Relaxed structures from a DFT study of Cp adsorbed on Al-terminated NiAl(100)

They can include metastable forms and reference structures, such as a clean host or a free molecule. Learned potentials proposed many of the starting structures, and made any amorphous part.

A slab (Al48C5H5Ni36), relaxed in rev-vdW-DF2 with the first 48 atoms held:
94
Lattice="10.3862 0 0 -3.9947 9.5872 0 0 0 25" pbc="T T F"
Al 1.997 0.4 6
Al 5.992 1.198 6
Al -0.399 1.997 6
Al 3.595 2.796 6
Al 7.59 3.595 6
Al 1.198 4.394 6
Al 5.193 5.193 6
Al -1.198 5.992 6
Al 2.796 6.791 6
Al 6.791 7.59 6
Al 0.399 8.389 6
Al 4.394 9.188 6
Ni 0 0 7.44
Ni 3.995 0.799 7.44
Ni 7.989 1.598 7.44
Ni 1.598 2.397 7.44
Ni 5.593 3.196 7.44
Ni -0.799 3.995 7.44
Ni 3.196 4.794 7.44
Ni 7.19 5.593 7.44
Ni 0.799 6.392 7.44
Ni 4.794 7.19 7.44
Ni -1.598 7.989 7.44
Ni 2.397 8.788 7.44
Al 1.997 0.4 8.881
Al 5.992 1.198 8.881
Al -0.399 1.997 8.881
Al 3.595 2.796 8.881
Al 7.59 3.595 8.881
Al 1.198 4.394 8.881
Al 5.193 5.193 8.881
Al -1.198 5.992 8.881
Al 2.796 6.791 8.881
Al 6.791 7.59 8.881
Al 0.399 8.389 8.881
Al 4.394 9.188 8.881
Ni 0 0 10.321
Ni 3.995 0.799 10.321
Ni 7.989 1.598 10.321
Ni 1.598 2.397 10.321
Ni 5.593 3.196 10.321
Ni -0.799 3.995 10.321
Ni 3.196 4.794 10.321
Ni 7.19 5.593 10.321
Ni 0.799 6.392 10.321
Ni 4.794 7.19 10.321
Ni -1.598 7.989 10.321
Ni 2.397 8.788 10.321
Al 1.987 0.404 11.766
Al 5.976 1.181 11.753
Al -0.402 2.004 11.778
Al 3.581 2.779 11.752
Al 7.599 3.618 11.753
Al 1.198 4.385 11.782
Al 5.206 5.214 11.754
Al -1.188 5.984 11.772
Al 2.806 6.795 11.783
Al 6.784 7.597 11.776
Al 0.417 8.382 11.757
Al 4.388 9.185 11.78
Ni 5.584 3.196 13.141
Ni 7.938 1.631 13.169
Ni 3.24 4.769 13.172
Ni 7.21 5.639 13.248
Ni -1.582 7.992 13.166
Ni 3.964 0.765 13.252
Ni 1.593 2.364 13.28
Ni -0.801 4.015 13.294
Ni 0.795 6.386 13.284
Ni 4.824 7.208 13.301
Ni 2.391 8.783 13.291
Ni -3.987 9.574 13.267
Al 5.97 1.234 14.585
Al -0.46 2 14.603
Al 3.626 2.8 14.586
Al 7.542 3.601 14.579
Al 1.252 4.372 14.612
Al 5.212 5.159 14.589
Al 2.828 6.746 14.608
Al 0.394 8.381 14.618
Al 4.376 9.245 14.617
Al 1.98 0.397 14.678
Al -1.205 5.989 14.686
Al 6.793 7.592 14.732
C -2.648 7.783 16.525
C -1.454 6.76 16.571
C -1.969 9.198 16.575
C -0.259 7.587 16.881
C -0.552 8.932 16.898
H 4.159 0.124 17.174
H 0.71 7.17 17.166
H 1.553 0.329 17.263
H -1.593 5.934 17.287
H 7.077 7.641 17.397

A slab (Al48C5H5Ni36), relaxed in rev-vdW-DF2 with the first 48 atoms held:
94
Lattice="10.3862 0 0 -3.9947 9.5872 0 0 0 25" pbc="T T F"
Al 1.997 0.4 6
Al 5.992 1.198 6
Al -0.399 1.997 6
Al 3.595 2.796 6
Al 7.59 3.595 6
Al 1.198 4.394 6
Al 5.193 5.193 6
Al -1.198 5.992 6
Al 2.796 6.791 6
Al 6.791 7.59 6
Al 0.399 8.389 6
Al 4.394 9.188 6
Ni 0 0 7.44
Ni 3.995 0.799 7.44
Ni 7.989 1.598 7.44
Ni 1.598 2.397 7.44
Ni 5.593 3.196 7.44
Ni -0.799 3.995 7.44
Ni 3.196 4.794 7.44
Ni 7.19 5.593 7.44
Ni 0.799 6.392 7.44
Ni 4.794 7.19 7.44
Ni -1.598 7.989 7.44
Ni 2.397 8.788 7.44
Al 1.997 0.4 8.881
Al 5.992 1.198 8.881
Al -0.399 1.997 8.881
Al 3.595 2.796 8.881
Al 7.59 3.595 8.881
Al 1.198 4.394 8.881
Al 5.193 5.193 8.881
Al -1.198 5.992 8.881
Al 2.796 6.791 8.881
Al 6.791 7.59 8.881
Al 0.399 8.389 8.881
Al 4.394 9.188 8.881
Ni 0 0 10.321
Ni 3.995 0.799 10.321
Ni 7.989 1.598 10.321
Ni 1.598 2.397 10.321
Ni 5.593 3.196 10.321
Ni -0.799 3.995 10.321
Ni 3.196 4.794 10.321
Ni 7.19 5.593 10.321
Ni 0.799 6.392 10.321
Ni 4.794 7.19 10.321
Ni -1.598 7.989 10.321
Ni 2.397 8.788 10.321
Al 1.98 0.383 11.753
Al 5.992 1.206 11.78
Al -0.414 1.978 11.754
Al 3.606 2.818 11.754
Al 7.589 3.586 11.783
Al 1.209 4.414 11.753
Al 5.206 5.18 11.757
Al -1.19 5.997 11.782
Al 2.788 6.799 11.767
Al 6.803 7.584 11.773
Al 0.392 8.389 11.778
Al 4.385 9.192 11.776
Ni 1.594 2.405 13.141
Ni 3.944 0.834 13.169
Ni -0.759 3.964 13.172
Ni 4.797 7.175 13.166
Ni 6.356 9.552 13.246
Ni 7.984 1.565 13.301
Ni 5.595 3.204 13.293
Ni 3.216 4.836 13.255
Ni 7.194 5.6 13.285
Ni 0.828 6.409 13.281
Ni -1.618 7.984 13.294
Ni 2.411 8.787 13.266
Al 1.973 0.443 14.579
Al 5.932 1.194 14.617
Al -0.361 1.994 14.589
Al 3.554 2.803 14.586
Al 7.644 3.585 14.609
Al 1.207 4.365 14.586
Al 5.199 5.203 14.621
Al -1.158 5.952 14.613
Al 0.373 8.445 14.602
Al 2.792 6.81 14.678
Al 6.79 7.599 14.687
Al 4.392 9.188 14.73
C 4.577 8.246 16.524
C 3.532 7.075 16.578
C 5.981 7.536 16.569
C 4.321 5.871 16.906
C 5.676 6.117 16.884
H 3.878 4.911 17.186
H 6.434 5.384 17.172
H 2.684 7.24 17.262
H 6.689 7.983 17.286
H 4.455 8.913 17.395
